At the PET-MAD-S 1.6 (machine-learned potential) level, the (001) face of Pd5Ag2 (space group C2/c) (10.7 Å film) shows a surface energy of 1.65 J/m2.
According to r2SCAN+rVV10, the (100) face of Mg3MnO4 (space group I4/mmm) (6.4 Å film) (remark: not the ground state; doubtful: it includes the strain energy of another functional's geometry) has a surface energy of 1.13 J/m2.
According to mBEEF, the (11-20) face of BaLa2Co (space group P-3m1) (8.1 Å film) (remark: doubtful: it includes the strain energy of another functional's geometry) has a surface energy of 0.59 J/m2.
According to PBEsol, the (010) face of Co2P2O7 (space group P21/c) (9.7 Å film) (remark: not the ground state) has a surface energy of 0.63 J/m2.
At the PBEsol level, the (110) face of VPdAu (space group I4mm) (3.9 Å film) shows a surface energy of 1.93 J/m2.
At the HISS level, the (010) surface of Mg4La2PtAg (space group Amm2) (4.4 Å film) (remark: doubtful: it includes the strain energy of another functional's geometry) shows a surface energy of 0.92 J/m2.
At the SevenNet-l3i5 (machine-learned potential) level, the (001) face of Pt2Ni (space group I41/amd) (17.1 Å film) shows a surface energy of 2.17 J/m2.
According to r²SCAN, the (010) face of Sr3NiAu (space group C2/m) (8.2 Å film) has a surface energy of 0.57 J/m2.
At the PBEsol level, the (10-11) surface of PtAg (space group P-3m1) (9.3 Å film) shows a surface energy of 1.70 J/m2.
At the LDA level, the (110) surface of InGa2Al2N5 (space group I4mm) (4.3 Å film) (remark: doubtful: it includes the strain energy of another functional's geometry) shows a surface energy of 1.11 J/m2.
According to MS2, the (100) face of Ba2CaB2S6 (space group C2/m) (9.9 Å film) (remark: doubtful: it includes the strain energy of another functional's geometry) has a surface energy of 0.48 J/m2.
According to r²SCAN, the (100) face of AgBGeO4 (space group I-4) (4.9 Å film) has a surface energy of 0.55 J/m2.
According to r²SCAN, the (11-20) face of TiNb3C2P2 (space group P3m1) (6.5 Å film) has a surface energy of 2.59 J/m2.
At the PET-MAD-S 1.6 (machine-learned potential) level, the (10-10) face of La3CSb (space group P63/mmc) (12.1 Å film) shows a surface energy of 0.50 J/m2.
According to r²SCAN, the (110) face of ScAgZn2 (space group F-43m) (11.3 Å film) has a surface energy of 1.27 J/m2.
According to EAM (force field), the (100) face of Ag2Al (space group C2/c) (7.1 Å film) has a surface energy of 1.09 J/m2.
According to r²SCAN, the (110) surface of IrRhNi2Al4 (space group P4/mmm) (10.4 Å film) has a surface energy of 1.83 J/m2.
According to r2SCAN+D3(BJ)-ATM, the (110) face of Lu2ZrO5 (space group Cmcm) (7.6 Å film) has a surface energy of 1.05 J/m2.
At the HSE06 level, the (11-20) surface of NiAgAl3 (space group R3m) (5.7 Å film) (remark: doubtful: it includes the strain energy of another functional's geometry) shows a surface energy of 1.12 J/m2.
According to SG4, the (10-10) surface of AgAlO2 (space group P63/mmc) (12.5 Å film) (remark: doubtful: it includes the strain energy of another functional's geometry) has a surface energy of 0.99 J/m2.
At the r²SCAN level, the (100) face of Ta4MoC4 (space group I4/m) (13.8 Å film) shows a surface energy of 2.74 J/m2.
According to AM05, the (100) face of MgAuZn2 (space group I-4m2) (10.1 Å film) has a surface energy of 1.34 J/m2.
At the LDA level, the (110) face of ordered InP0.5Sb0.5 (space group Amm2) (9.1 Å film) (remark: doubtful: it includes the strain energy of another functional's geometry) shows a surface energy of 0.45 J/m2.
At the r²SCAN level, the (010) face of Li3TaO4 (space group C2/m) (6.1 Å film) shows a surface energy of 1.25 J/m2.
At the PET-MAD-S 1.6 (machine-learned potential) level, the (10-10) face of Mg3Ir2CuIn3 (space group P-62m) (13.2 Å film) shows a surface energy of 1.39 J/m2.
At the PBEsol level, the (010) face of Ti4Mo3 (space group Cm) (6.3 Å film) shows a surface energy of 2.66 J/m2.
At the PBEsol level, the (10-10) face of Y3Ir2AgIn3 (space group P-62m) (19.7 Å film) shows a surface energy of 1.42 J/m2.
According to PET-OMat-S (machine-learned potential), the (100) face of TbCo2B2 (space group I4/mmm) (3.5 Å film) (remark: not the ground state) has a surface energy of 2.29 J/m2.
At the HSEsol level, the (110) face of MgPd5Al4 (space group P4/mmm) (8.6 Å film) (remark: doubtful: it includes the strain energy of another functional's geometry) shows a surface energy of 1.46 J/m2.
At the r²SCAN level, the (001) face of Ti2Nb (space group I4/mmm) (17.5 Å film) shows a surface energy of 1.68 J/m2.
According to PET-MAD-S 1.6 (machine-learned potential), the (10-10) surface of Pt3Cu (space group R-3m) (4.7 Å film) has a surface energy of 1.97 J/m2.
According to PET-OMat-S (machine-learned potential), the (110) face of MoRu2Al (space group P4/mmm) (4.2 Å film) has a surface energy of 2.39 J/m2.